According to r2SCAN meta-GGA, the (110) surface plane of RhCoZnAl (F-43m, cubic) (6.2 Å thin film) has a magnetic moment per atom of 0.35 μ_B/atom.

At the DFT-LDA level, the (10-10) surface plane of MoCo<sub>5</sub> (P-62m, hexagonal) (11.3 Å thin film) shows a magnetic moment per atom of 0.73 μ_B/atom.